Simulation summary

amorphous 1:1:2 indium-gallium-zinc oxide, O vacancy with one H 2.1 Å away (charge 0; as H on metal; the missing O was bonded to 1 In, 1 Ga and 2 Zn; the metals nearest to the vacant site are Zn at 1.6 Å, Zn at 1.9 Å, In at 2.2 Å, Ga at 3.0 Å and Ga at 3.5 Å) by HSE06 (remark: not checked against measurements; a learned potential made the glass; it may ionize in a larger cell) -> Eq − ½(E_(q−1) + E_(q+1)) (> 0: charge state q never stable) 0.91 eV